Simulation summary

compound  case  method  remark  result
CoH(PF₃)₂* on Co/Si-terminated CoSi(100)  -  rev-vdW-DF2  this method missed its lab check  formation energy taking Co(s), HF(g), PH₃(g) and H₂(g) as the reference states -5.79 eV
a-Ga₂O₃ with interstitial Cl  at a site where it rests at charge -1 as a chloride ion, with Cl bonded to Ga at 2.38 Å, Ga at 2.54 Å, Fermi level at the conduction band minimum, against ½Cl2  HSE06 (relaxed in HSE06)  a learned potential made the glass; not checked against measurements; one site in one model  formation energy in charge state -1 -1.35 eV
Cl on O's site in amorphous In-Ga oxide (In:Ga = 1:2)  at an O site originally bonded to Ga at 1.82 Å, In at 2.10 Å, In at 2.21 Å, Fermi level at the conduction band minimum, against ½Cl2 and ½O2  DD-PBE0  a learned potential made the glass; not checked against measurements; one site in one model; includes a lasting rearrangement of the glass  formation energy in charge state -1 2.10 eV
F_O in amorphous In-Ga-Zn-O (In:Ga:Zn = 3:1:1)  at an O site originally bonded to Zn at 2.07 Å, In at 2.12 Å, In at 2.16 Å, In at 2.22 Å, Fermi level at the conduction band minimum, against ½F2 and ½O2  HSE06 (relaxed in HSE06)  a learned potential made the glass; not checked against measurements; one site in one model  formation energy in charge state +1 -0.86 eV
Al(CH₃CH(CH₃)O)Cl on the Al-terminated Al₃Ti(110) surface  -  optB88-vdW//rev-vdW-DF2  the same calculation in rev-vdW-DF2 missed its lab check  ΔE_f (vs. Al(s), CH₄(g), H₂O(g), HCl(g), H₂(g)) -1.92 eV
Mo(NH₂)(HI)I₃* on the Mo/N-terminated β-Mo₂N(001) surface  -  optB88-vdW//rev-vdW-DF2  the same calculation in rev-vdW-DF2 missed its lab check; the program warned about an electronic state; some starts fell apart, so it may be short-lived  formation energy taking Mo(s), HI(g), NH₃(g) and H₂(g) as the reference states -7.32 eV
O₂ interstitial in amorphous In-Ga oxide with a cation ratio of In:Ga = 1:1  at a site beside a void where it rests at charge 0 as a triplet O2 molecule, with O bonded to no metal, and O bonded to no metal, Fermi level at the conduction band minimum, against O2 gas  r2SCAN  a learned potential made the glass; not checked against measurements, and a related check on crystals missed; without dispersion; one site in one model  formation energy in charge state 0 0.79 eV; formation energy in charge state -1 0.48 eV; formation energy in charge state -2 0.20 eV
Ta(NH₃)Br* on the N-terminated ε-TaN(101̄1) surface  -  RPBE//rev-vdW-DF2  the same calculation in rev-vdW-DF2 missed its lab check  formation energy taking Ta(s), HBr(g), NH₃(g) and H₂(g) as the reference states -1.95 eV
interstitial O in amorphous In-Zn oxide (In:Zn = 5:1)  at a site where it rests at charge 0 as a peroxide ion, with O bonded to Zn at 1.95 Å, In at 2.36 Å, and O bonded to Zn at 2.12 Å, In at 2.15 Å, Fermi level at the conduction band minimum, against ½O2  HISS  a learned potential made the glass; not checked against measurements, and a related check on crystals missed; a single hole may be bound too weakly; one site in one model  formation energy in charge state -1 0.48 eV
Co(CO)₂(NO) adsorbed on the Co(0001) surface  -  RPBE//rev-vdW-DF2  the same calculation in rev-vdW-DF2 missed its lab check; some starts fell apart, so it may be short-lived  ΔE_f (vs. Co(s), CH₄(g), H₂O(g), NH₃(g), H₂(g)) 5.90 eV
BCl adsorbed on Mo(110)  -  r2SCAN+rVV10//rev-vdW-DF2  the same calculation in rev-vdW-DF2 missed its lab check  formation energy referenced to gas-phase BH₃, HCl and H₂ -2.51 eV
F_i in amorphous InGaZnO₄ with a low mass density of 5.24 g/cm³  at a site where it rests at charge -1 as a fluoride ion, with F bonded to Zn at 2.01 Å, In at 2.16 Å, Fermi level at the conduction band minimum, against ½F2  DD-PBE0  a learned potential made the glass; not checked against measurements; one site in one model  formation energy in charge state -1 -4.28 eV
cyclo[C(CH)CCCHCH]* on Si-terminated IrSi(011) (lattice axes b < a < c)  -  r2SCAN+rVV10//rev-vdW-DF2  the same calculation in rev-vdW-DF2 missed its lab check  E_form using CH₄ gas and H₂ gas as references 8.10 eV
RuO(CH₂CHCH₂) adsorbed on the Ru(0001) surface  -  optB88-vdW//rev-vdW-DF2  the same calculation in rev-vdW-DF2 missed its lab check  formation energy taking Ru(s), CH₄(g), H₂O(g) and H₂(g) as the reference states 2.65 eV
CCHCHCHCCHCHC adsorbed on Rh(111) precovered with 4.0 N per nm²  1.01 nm² cell  optB88-vdW//rev-vdW-DF2  the same calculation in rev-vdW-DF2 missed its lab check on clean surfaces; the layer rearranges into a higher form than its reference, and a lower one may exist  E_form using CH₄ gas and H₂ gas as references 8.63 eV; ΔE_ads relative to the clean surface (positive = weaker adsorption) 0.97 eV
CHCHCHCC adsorbed on Si-terminated PtSi(011) (axes b < a < c)  -  optB88-vdW//rev-vdW-DF2  the same calculation in rev-vdW-DF2 missed its lab check; the surface itself rearranges  E_form using CH₄ gas and H₂ gas as references 6.78 eV
CH₃CC on the silicon-terminated (021) surface of C49-phase TiSi₂ (lattice parameters a < c < b)  -  optB88-vdW//rev-vdW-DF2  the same calculation in rev-vdW-DF2 missed its lab check  E_form using CH₄ gas and H₂ gas as references 3.02 eV
CH3NC(CH3)N adsorbed on Sc/Si-terminated ScSi(010) (axes c < a < b)  -  RPBE//rev-vdW-DF2  the same calculation in rev-vdW-DF2 missed its lab check; the program warned about an electronic state  formation energy referenced to gas-phase CH₄, NH₃ and H₂ 2.93 eV
a-In-Zn-O (In:Zn = 1:3) containing an O_i defect  mean over sites, Fermi level at the conduction band minimum, against ½O2  HISS  a learned potential made the glass; not checked against measurements, and a related check on crystals missed  formation energy in charge state 0 0.71 eV; formation energy in charge state -2 -1.21 eV
oxygen interstitial defect in amorphous In-Ga-Zn oxide of metal composition In:Ga:Zn = 5:1:3  at a site where it rests at charge 0 as a peroxide ion, with O bonded to Zn at 2.02 Å, Zn at 2.03 Å, In at 2.40 Å, and O bonded to In at 2.13 Å, In at 2.14 Å, Fermi level at the conduction band minimum, against ½O2  DD-PBE0  a learned potential made the glass; not checked against measurements, and a related check on crystals missed; one site in one model; includes a lasting rearrangement of the glass  formation energy in charge state -2 -1.21 eV
self-trapped holes (a peroxide at charge +2) in amorphous In-Ga-Zn oxide (In:Ga:Zn = 1:1:2)  on atoms within a few Å of an O site at the top of the valence band, originally bonded to Ga at 1.84 Å, Zn at 1.91 Å, Zn at 1.97 Å, Fermi level at the conduction band minimum, against the perfect film  r2SCAN  a learned potential made the glass; not checked against measurements, and a related check on crystals missed; a single hole may be bound too weakly; one site in one model; the holes would rather be in the valence band  formation energy in charge state +1 1.40 eV
F_O defect in a-Ga-Zn-O (Ga/Zn = 1/5)  at an O site originally bonded to Ga at 1.87 Å, Zn at 2.02 Å, Zn at 2.03 Å, Zn at 2.12 Å, Fermi level at the conduction band minimum, against ½F2 and ½O2  DD-PBE0  a learned potential made the glass; not checked against measurements; one site in one model  formation energy in charge state +1 0.03 eV
a-Ga-Zn-O (Ga:Zn = 2:1) containing an F_i defect  at a site where it rests at charge -1 as a fluoride ion, with F bonded to Ga at 2.05 Å, Ga at 2.05 Å, Fermi level at the conduction band minimum, against ½F2  DD-PBE0  a learned potential made the glass; not checked against measurements; one site in one model  formation energy in charge state -1 -4.06 eV
interstitial H near the interface of Si3N4 on the polar faces of Al0.25Ga0.75N  3.6 Å into the Al0.25Ga0.75N from interface 1, the metal face, (0001), of Al0.25Ga0.75N against Si3N4, bonded to 1 N at charge +1, bonded to 1 Al + 2 Ga at charge -1, Fermi level at the VBM of Al0.25Ga0.75N, against H2 molecules  HSE06  one site in one model; its depth differs with its charge; not checked against measurements  defect formation energy in charge state -1 4.94 eV
N₂ molecule at an interstitial site in amorphous InGaZnO with an In:Ga:Zn ratio of 2:3:1  at a site beside a void where it rests at charge 0 as an N2 molecule, with N bonded to In at 2.53 Å, and N bonded to no metal, Fermi level at the conduction band minimum, against N2 gas  HSE06 (relaxed in HSE06)  a learned potential made the glass; not checked against measurements; without dispersion; one site in one model  formation energy in charge state 0 1.62 eV
WO(OH) surface species on an WSi₂(112) slab (tetragonal, Si-terminated)  -  optB88-vdW//rev-vdW-DF2  the same calculation in rev-vdW-DF2 missed its lab check; some starts fell apart, so it may be short-lived  formation energy referenced to solid W and gas-phase H₂O and H₂ -1.71 eV
an interstitial N2 molecule in amorphous In-Ga-Zn oxide (In:Ga:Zn = 1:3:2)  at a site beside a void where it rests at charge 0 as an N2 molecule, with N bonded to no metal, and N bonded to no metal, Fermi level at the conduction band minimum, against N2 gas  HSE06  a learned potential made the glass; not checked against measurements; without dispersion; one site in one model  formation energy in charge state 0 1.03 eV
SiH2I adsorbed on Si-terminated CoSi2(111)  -  RPBE//rev-vdW-DF2  the same calculation in rev-vdW-DF2 missed its lab check  formation energy referenced to gas-phase SiH₄, HI and H₂ -1.09 eV
Hf(NH3)CpCl adsorbed on Hf/N-terminated HfN(100)  -  optB88-vdW//rev-vdW-DF2  the same calculation in rev-vdW-DF2 missed its lab check; the program warned about an electronic state  ΔE_f (vs. Hf(s), CH₄(g), HCl(g), NH₃(g), H₂(g)) 1.27 eV
cyclic CCH₂CH₂CHCHCH₂CH₂CH adsorbed on the Ir(211) surface  -  r2SCAN+rVV10//rev-vdW-DF2  the same calculation in rev-vdW-DF2 missed its lab check  E_form using CH₄ gas and H₂ gas as references 5.76 eV
In on Al's site near the interface of amorphous Al2O3 on amorphous InGaZn4O7  0.9 Å into the amorphous Al2O3 from interface 1, at a site bonded to 4 O, Fermi level at the VBM of amorphous InGaZn4O7, against tetragonal In and fcc Al  HISS  one site in one model; a hybrid's energy for a metal is a doubtful reference; not checked against measurements  defect formation energy in charge state 0 4.41 eV
SiCl₃ adsorbed on the Cu(111) surface  -  rev-vdW-DF2  this method missed its lab check  formation energy referenced to gas-phase HCl, SiH₄ and H₂ -3.12 eV